{"formula": "Sc6AlSn2", "sg": "P-62m", "xc": "r2SCAN", "ωp [eV]": 1.82, "rms band velocity at the Fermi level [×10⁵ m/s]": 2.44, "figure of merit ρ0λ [×10⁻¹⁶ Ω m²]": 37.6, "smallest principal plasma frequency [eV]": 1.36, "maximum plasma frequency [eV]": 2.51, "ρλ along the most favorable axis [×10⁻¹⁶ Ω m²]": 19.4}
{"formula": "Ba2RhRuO6", "sg": "C2/m", "xc": "r2SCAN", "distance between the nearest ruthenium and oxygen atoms [Å]": 1.97, "distance between the nearest rhodium and oxygen atoms [Å]": 2.05, "distance between the nearest barium and oxygen atoms [Å]": 2.71}
{"formula": "SrBi15Ti12O48", "sg": "P1", "xc": "r2SCAN", "hole effective mass mh* at 2° from [010] [mₑ]": 1.4, "hole effective mass at 3° from the a axis [mₑ]": 4.9}
{"formula": "Mg6NiRh2", "sg": "P42/mnm", "xc": "r2SCAN", "bare conduction-electron plasma energy Ep [eV]": 4.65, "smallest principal Drude plasma energy ħω_p [eV]": 4.58, "position of the lowest plasmon resonance [eV]": 13.25, "−Re(ε)/Im(ε) at a wavelength of 633 nm": 0.37, "solar absorptivity of the opaque material [%]": 35, "daylight transmittance of a 10 nm film [%]": 34}
{"formula": "Co2O3F", "sg": "Cmcm", "xc": "r2SCAN+U", "mean Bader effective charge QB of Co [e]": 1.69, "mean Bader effective charge QB of O [e]": -0.90, "mean Bader effective charge QB of F [e]": -0.69}
{"formula": "Sr4SnSe5", "sg": "I4", "xc": "r2SCAN+rVV10", "bulk modulus B0 [GPa]": 45}
{"formula": "C16H19BrO3", "sg": "P-1", "xc": "r2SCAN+rVV10", "electron effective mass me* at 13° to [10−1] [mₑ]": 23, "electron effective mass me* at 2° to [101] [mₑ]": 31}
{"formula": "Cs2MgPu2Se6", "sg": "C2/m", "xc": "r2SCAN+rVV10", "mean atoms-in-molecules (AIM) basin volume for Cs [Å³]": 38.4, "mean atoms-in-molecules (AIM) basin volume for Mg [Å³]": 6.5, "mean atoms-in-molecules (AIM) basin volume for Pu [Å³]": 19.9, "mean atoms-in-molecules (AIM) basin volume for Se [Å³]": 38.0}
{"formula": "ScMgPdAu", "sg": "F-43m", "xc": "r2SCAN", "ΔEf [eV atom⁻¹]": -0.80}
{"formula": "Cs2Na3H5", "sg": "C2/m", "xc": "r2SCAN", "calculated minimum direct band gap [eV]": 3.62}
{"formula": "Ag2Cu2F5", "sg": "Imma", "xc": "r2SCAN+U", "ΔEf [eV atom⁻¹]": -1.42}
{"formula": "CaLa3S4", "sg": "Cmmm", "xc": "r2SCAN", "mean atoms-in-molecules (AIM) basin volume for Ca [Å³]": 13.6, "mean atoms-in-molecules (AIM) basin volume for La [Å³]": 22.7, "mean atoms-in-molecules (AIM) basin volume for S [Å³]": 29.5}
{"formula": "SrScPt2Zn2", "sg": "P-3m1", "xc": "r2SCAN", "lightness (L*)": 81, "redness (a*)": 0.00, "b* (CIELAB color)": 14, "CIELAB chroma": 14}
{"formula": "Y5Ir2Ga", "sg": "I4/mcm", "xc": "r2SCAN", "Fermi-level density of states [per eV per atom]": 0.86}
{"formula": "FeGa2S4", "sg": "I-42m", "xc": "r2SCAN", "Fe 3d orbital occupancy per atom": 6.4, "occupied Fe 3d band centre relative to the VBM [eV]": -2.95, "Ga 4s orbital occupancy per atom": 1.0, "occupied Ga 4s band centre relative to the VBM [eV]": -8.40, "Ga 4p orbital occupancy per atom": 1.7, "S 3p orbital occupancy per atom": 4.7}
{"formula": "AgCuZnF6", "sg": "P-31c", "xc": "r2SCAN", "bulk modulus B0 [GPa]": 67}